Simulation summary

Within PBEsol ΔSCF on r2SCAN geometries, a vacant Se site in 2H-Se₂W (2H polytype, at the measured lattice, charge 0, atom: Se with 3 W at 2.49 Å, 3.5 Å from the defect) (remark: such values missed their lab check, which had only other elements) is found to have a core-level Se 3d binding-energy shift (relative to the perfect crystal) of -0.08 eV. Within PBEsol ΔSCF on r2SCAN geometries, the F interstitial adjacent to a Se substitutional in diamond cubic Si (charge +1, atom: Se with 6 Si at 2.40 to 3.04 Å and 1 F at 2.49 Å, part of the defect) (remark: such values missed their lab check, which had only other elements; one k-point can split like atoms by about 0.3 eV; less sure, as charge may have moved towards the hole) is found to have a core-level Se 3d binding-energy shift (relative to Se on Si's site at charge 0) of 0.09 eV. Within HSE06 ΔSCF on r2SCAN geometries, Se incorporated on the N sublattice in β-N₄Si₃ (charge -3, on the N site with 3 Si at 1.73 to 1.74 Å, atom: Se with 5 Si at 2.30 to 2.90 Å and 6 N at 2.67 to 2.93 Å, part of the defect) (remark: such values missed their lab check, which had only other elements) is found to have a core-level Se 3d binding-energy shift (relative to Se on N's site at charge +1) of -4.73 eV.